Calculated properties

| formula | space group | system | functional | remark | result |
|---|---|---|---|---|---|
| orthorhombic Ta3MoCo2 | Fmm2 | - | DFT (r2SCAN) | - | density 14.03 g/cm³; mean distance to the nearest neighbour 2.538 Å; lattice constant a 4.911 Å; lattice constant b 8.640 Å; lattice constant c 8.445 Å; mean distance from the Mo site to its 15 nearest neighbours 2.948 Å |
| hexagonal CoZn2Al6 | P-62m | - | DFT (LDA) | - | density of states within about 0.2 eV of the Fermi level 0.384 states/eV per atom |
| monoclinic aluminium niobate | C2/m | - | DFT-PBEsol | without LO-TO splitting | top optical phonon 921 cm-1 |
| HfYB4 | Pmmm | - | PET-OMAD-S (machine-learned potential) | without LO-TO splitting | top optical phonon 770 cm-1 |
| monoclinic CaCu2Sn2 | C2/m | on the lattice of SrCu2Sn2 | HSEsol+SOC | - | calculated band gap 0.00 eV |
| orthorhombic MoCo2 | Cmcm | at 20 GPa | DFT (LDA) | - | density of states within about 0.2 eV of the Fermi level 1.047 states/eV per atom |
| TlMgInCl6 | P312 | - | B3PW91 | - | volume 30.4 Å³/atom |
| tetragonal Hf2PdAu3 | P4mm | - | hybrid DFT (HSE06) | - | density of states within about 0.4 eV of the Fermi level 0.205 states/eV per atom |
| tetragonal VPd | P4/mmm | - | DFT-PBEsol | - | bulk modulus 223 GPa |
| CrB-type YGe | Cmcm | +1.6% biaxial strain in the (001) plane | DFT (r2SCAN) | without LO-TO splitting | top optical phonon 202 cm-1 |
| tetragonal RbIn2ClBr2 | I4/mmm | - | DFT (r2SCAN) | - | lattice constant a 4.680 Å; lattice constant c 19.97 Å; density 3.876 g/cm³; mean distance to the nearest neighbour 3.266 Å; mean distance from Cl to its 6 nearest neighbours 3.298 Å |
| rhombohedral ordered CdS0.25Se0.5Te0.25 | R3m | - | Stillinger-Weber (force field) | - | bulk modulus 51 GPa |
| monoclinic AlIn3NP3 | Cm | +2.4% shear strain between [100] and [010] | hybrid DFT (HSE06) | - | calculated band gap 0.49 eV |
| tetragonal Cu2VS4 | P-42m | - | rev-vdW-DF2 | - | volume 20.7 Å³/atom |
| monoclinic Ba2CuAgCd2S5 | Cm | - | AM05 | - | hole mass (harmonic mean over directions) 0.678 m_e |
| trigonal ordered Cd0.25Zn0.75S0.25Se0.75 | P3m1 | - | DD-RSH-CAM | - | calculated band gap 2.37 eV |
| AgAlO2 | Pna21 | -1.2% biaxial strain in the (001) plane | DFT-PBEsol | doubtful | static permittivity 9.7 |
| In2S3 | R-3m | - | rVV10 | doubtful: it relaxed to a cell whose proportions differ from the given one's by over 8% | lowest optical phonon at the zone centre (negative if imaginary) -94.25 cm⁻¹ |
| trigonal AsSeCl | P3m1 | - | HSE06+D3 | - | calculated band gap 1.77 eV |
| cubic metallic lead | Im-3m | - | hybrid DFT (HSE06) | - | density of states within about 0.2 eV of the Fermi level 0.524 states/eV per atom; mean Fermi velocity 14.96 10⁵ m/s |
| tetragonal LiCdPTe4 | I-4 | -1.6% uniaxial strain along [110] | DFT (r2SCAN) | - | energy relative to the unstrained cell 0.438 meV/atom; uniaxial stress, positive in tension -0.255 GPa |
| CdZn5S4Se2 | P3m1 | at 1 GPa | DFT-PBEsol | - | volume 20.8 Å³/atom |
| trigonal ordered Cs0.5K0.5Se0.5S0.5 | P3m1 | - | DFT (r2SCAN) | without LO-TO splitting | top optical phonon 367 cm-1 |
| cubic Li3SeO4F | P-43m | - | WC | - | energy of formation -1.67 eV/atom |